Calculated properties

crystal & symmetry & method & remark & result & measured \\
\hline
monoclinic molybdenum tetrasulfide & Pm, no. 6 & r2SCAN+rVV10 & - & first-step O2 uptake by mass 28.5 % & - \\
orthorhombic MgIrO4 & Pnc2, no. 30 & r2SCAN & - & bulk modulus K 162 GPa & - \\
monoclinic SrV2O5 & C2/c, no. 15 & r2SCAN+U & - & modulus of rigidity (G) 38 GPa; elastic modulus (E) 101 GPa & - \\
rhombohedral In3MoO6 & R3, no. 146 & r2SCAN+U & - & formation energy from the elements -1.90 eV/atom & - \\
orthorhombic CuNiFeS4 & Imma, no. 74 & r2SCAN+rVV10 & - & net magnetization 0.20 Bohr magnetons per atom & - \\
rhombohedral KTiTe2 & R-3m, no. 166 & r2SCAN+rVV10 & - & formation energy from the elements -1.03 eV/atom & - \\
Ba2GeO3 & P213 & r2SCAN & - & volume 22.2 A^3/atom & - \\
orthorhombic YInW2N6 & Pmc2_1, no. 26 & r2SCAN & - & net magnetization 0.00 Bohr magnetons per atom & - \\
trigonal AlSiSe3 & P-31m, no. 162 & diffusion Monte Carlo on cohesion (with LDA's fixed nodes) & - & E_coh (DMC) 3.94 eV/atom & - \\
orthorhombic LiMgTi4V2N8 & C222, no. 21 & r2SCAN & - & modulus of rigidity (G) 190 GPa; elastic modulus (E) 454 GPa & - \\
monoclinic Cs2Hg(TeO3)2 & C2/m, no. 12 & r2SCAN & - & modulus of rigidity (G) 13 GPa; elastic modulus (E) 33 GPa & - \\
tetragonal technetium dioxide & P4_2/mnm, no. 136 & HSE06 & - & mean altermagnetic spin-splitting energy calculated with the HSE06 hybrid functional 0.130 eV & - \\
tetragonal Pt2CuGa & P4/mmm, no. 123 & r2SCAN & - & net magnetization 0.00 Bohr magnetons per atom & - \\
tetragonal Co6Ni4Pd3Cu11 & P4mm, no. 99 & r2SCAN & - & bulk modulus K 188 GPa & - \\
monoclinic La3NbS5 & C2/m, no. 12 & r2SCAN+rVV10 & - & net magnetization 0.00 Bohr magnetons per atom & - \\
NaSrGeRuO6 & P4/nmm & r2SCAN & - & maximum on-site magnetic moment 1.40 μ_B; magnetization 0.00 T; energy advantage of parallel spin alignment over the best alternative arrangement -90 meV per magnetic atom & - \\
cubic Ti3FeN & Pm-3m, no. 221 & r2SCAN & - & modulus of rigidity (G) 111 GPa; elastic modulus (E) 276 GPa & - \\
AlB8 & P-1 & r2SCAN & - & volume 7.9 A^3/atom & - \\
orthorhombic chromium(II) orthosilicate & Fddd, no. 70 & r2SCAN+U+rVV10 & - & bulk modulus K 127 GPa & bulk modulus 95 GPa \\
tetragonal Nb2V5Cu3 & P4/nmm, no. 129 & r2SCAN & - & volume 13.9 A^3/atom & - \\
tetragonal nickel niobate & P4_2/mnm, no. 136 & spin-polarised G0W0 from HSE06 (with r2SCAN+U's spin-orbit coupling added) & - & energy separation between spin-up and spin-down conduction band minima from one-shot GW on HSE06 with spin-orbit interaction 0.00 eV; QP band gap Eg (G0W0/HSE06, with SOC) 3.81 eV; energy of the lowest unoccupied d state above the CBM (G0W0 on HSE06, with SOC) 0.00 eV & - \\
(110)-oriented monoclinic Mg3Sb4S9 surface & C2/m, no. 12 & r2SCAN+rVV10 & - & γ_surf 0.48 J/m^2 & - \\
trigonal Cs26Al2P6Te7 & P-3, no. 147 & diffusion Monte Carlo on cohesion (with LDA's fixed nodes, against r2SCAN) & - & change in cohesive energy on going from DFT to diffusion QMC 0.08 eV/atom & - \\
rhombohedral SrFe4V2O12 & R-3, no. 148 & r2SCAN+U & - & formation energy from the elements -2.17 eV/atom & - \\
monoclinic AsSe2 & P2_1, no. 4 & a fit to the RPA's screening (on r2SCAN's bands) & - & screening wavenumber 1.20 Å⁻¹ & - \\
(111)-oriented orthorhombic UTi surface & Pmma, no. 51 & PBEsol & - & γ_surf 2.27 J/m^2 & - \\
(10-12)-oriented hexagonal Ti4SiN3 surface & P6_3/mmc, no. 194 & r2SCAN & - & E_vac − EF 3.37 eV & - \\
tetragonal AgAlSiS4 & I-4, no. 82 & HSE06 & - & calculated direct gap Eg^dir 4.26 eV & - \\
orthorhombic Ti2Mn2FeAl & Cmcm, no. 63 & r2SCAN & - & net magnetization 0.82 Bohr magnetons per atom & - \\
trigonal Ba2Mn2F11 & P3_2, no. 145 & r2SCAN+U & the magnetic order is undecided & net magnetization 0.47 Bohr magnetons per atom & - \\
orthorhombic CrIr2O7 & C222_1, no. 20 & r2SCAN+rVV10 & - & density 8.94 g cm⁻³; signed distance to the hull of all other phases (positive above) 49 meV per atom; cohesive energy 5.12 eV/atom; total density of states (TDOS) at EF 0.38 per eV per atom & - \\
orthorhombic CoRh2 & Pnma, no. 62 & r2SCAN & - & volume 13.0 A^3/atom & - \\